Simulation summary

[PBEsol] Ca5In in P4/mmm, neutral Ca vacancy (site 2 of 3), 24-atom cell: density of electronic states g(E) within roughly 0.4 eV on either side of the Fermi level = 1.017 states/eV per atom
[SevenNet-l3i5 (machine-learned potential)] Hf2TiGe2 in P4/mbm: lowest ω_opt(Γ) (< 0 if imaginary) = 66.46 cm^-1
[r2SCAN+rVV10] W3MoS3Se5 in Pm, As substituting for Se (site 5 of 5), 1 in 20: cell length a = 5.637 Å, unit cell dimension b = 3.259 Å, c-axis lattice parameter = 12.85 Å, average nearest-neighbor distance at the 3-coordinate dopant site = 2.537 Å, ΔV_atom/V_atom = -0.659 %
[PBEsol] Hf3AlN2 in P63/mmc, Zn substituting for Al, 1 in 8: energy of substitution = 0.85 eV
[r2SCAN] Ca2Ni2Ge in C2/c, monoclinic: density of electronic states g(E) within roughly 0.2 eV on either side of the Fermi level = 0.520 states/eV per atom
[HSE06] ferrous pseudobrookite (FeTi2O5), neutral Fe vacancy (V_{Fe}), 48-atom cell, from the pure elements (remark: doubtful: it includes the strain energy of another functional's geometry): formation enthalpy = 2.62 eV
[DD-RSH-CAM] half-Heusler TiPtGe in F-43m, cubic, Ge-site vanadium, 25% V: maximum site-projected spin moment = 2.242 Bohr magnetons
[WC] Fe2CoNi3 in Cmmm, (010) surface, 5.2 Å film (remark: doubtful: it includes the strain energy of another functional's geometry): surface energy γ = 3.00 J/m2
[PBEsol+DMFT] lacunar spinel V4GaSe8(0 0 1) surface in F-43m, cubic, 10.0 Å film (remark: doubtful: the cells may differ in a second way, such as a distortion that only some of them made, so their differences needn't come from the stated change): max. long-lived d moment (PM state) = 2.258 Bohr magnetons, largest equal-time local magnetic moment of any d shell = 2.669 Bohr magnetons
[r2SCAN] Ti6TaAlC4 in P-6m2, hexagonal, neutral C vacancy (V_{C}) (site 2 of 2), 48-atom cell: average displacement of first-nearest-neighbor atoms away from the defect site = 0.072 Å, largest atomic shift in the host crystal = 0.087 Å
[PBEsol] Sr4Ca3Au2(0 1 0) surface in C2/m, monoclinic, 8.3 Å film: work function Φ = 2.64 eV
[r2SCAN+SOC] ordered YAs0.75Sb0.25 in Cmmm, orthorhombic, neutral Y vacancy (V_{Y}) (next to 4 As and 2 Sb), 32-atom cell: density of electronic states g(E) within roughly 0.4 eV on either side of the Fermi level = 0.265 states/eV per atom
[r2SCAN] Sr6SeTe5 in C2/m, (010) surface, 6.9 Å film: surface energy γ = 0.67 J/m2
[r2SCAN] ordered MoP1.5As0.5(0 1 0) surface in Cm, monoclinic, 7.9 Å film: mean nearest-neighbor separation = 2.307 Å, geometric slab thickness excluding atomic radii = 6.510 Å, smallest interatomic separation = 2.188 Å
[HSE06] Ti3Pd4Sb4 in I-42m, tetragonal: E_f = -0.76 eV/atom
[BLYP] Z phase (NbCrN): density of electronic states g(E) within roughly 0.4 eV on either side of the Fermi level = 0.397 states/eV per atom
[LDA] KInIBr2 in P1, triclinic (remark: doubtful): effective mass of electrons = 0.46 m0
[r2SCAN] Sc2SnN(11-20) surface in P63/mmc, hexagonal, 4.9 Å film: work function Φ = 2.93 eV
[optB86b-vdW] RaS2(0 1 0) surface in C2/c, monoclinic, 9.6 Å film: valence band maximum below the vacuum level = 4.44 eV
[r2SCAN] FeCo2Ge2 in Pmma, orthorhombic: density of electronic states g(E) within roughly 0.4 eV on either side of the Fermi level = 0.636 states/eV per atom, degree of spin polarisation around EF = -36.02 %, maximum site-projected spin moment = 2.790 Bohr magnetons
[HSE06] Mn3Si in Fm-3m, cubic (remark: doubtful: the cells may be in different spin or electronic states, so their differences needn't come from the stated change): density of electronic states g(E) within roughly 0.4 eV on either side of the Fermi level = 0.327 states/eV per atom, degree of spin polarisation around EF = -86.49 %, maximum site-projected spin moment = 1.335 Bohr magnetons [experimental value: ordered moment = 1.72 μB (DO3, for Mn, B site)]
[HLE17] Rb2PdN2O4Cl2 in Cmce, neutral Cu interstitial, 44-atom cell: total magnetic moment per cell = 1 Bohr magnetons, maximum site-projected spin moment = 0.301 Bohr magnetons
[r2SCAN50] Ca2MnTaO6 in P21/m, neutral Ta vacancy, 40-atom cell: theoretical energy separation between the highest filled and lowest empty states = 3.862 eV, total magnetic moment per cell = 11 Bohr magnetons, maximum site-projected spin moment = 3.333 Bohr magnetons
[r2SCAN+SOC] Heusler TiCu2Al, Ti-site Ge (Ge_{Ti}), 1 in 8: density of electronic states g(E) within roughly 0.4 eV on either side of the Fermi level = 0.350 states/eV per atom
[PBEsol] Rh2Co(10-10) surface in P-3m1, trigonal, 6.8 Å film: surface energy γ = 2.71 J/m2
[HSE06] CdZn2S3 in Cm, monoclinic, Cd-site In (In_{Cd}) (site 2 of 2), 1 in 6 (remark: doubtful: it includes the strain energy of another functional's geometry): energy of substitution = 1.49 eV
[LDA] MgCuP(10-10) surface in P63mc, hexagonal, 3.4 Å film (remark: doubtful): work function Φ = 4.41 eV
[HSE12s] BiF3 in Pnma, (100) surface, 16.3 Å film: theoretical minimum vertical band gap = 6.003 eV
[LDA] RbMoBr6 in R-3m, rhombohedral: magnetic moment = 0.12 Bohr magnetons per atom
[PBEsol] Mg2Au2Ag3 in C2/m: cell volume per atom = 17.0 Å³/atom
[r2SCAN] Ba4CaZn in P4/mmm, tetragonal: bulk modulus B0 = 12 GPa
[MACE-MPA-0 (machine-learned potential)] WCo2Al in P4/mmm, tetragonal: E_f = -0.30 eV/atom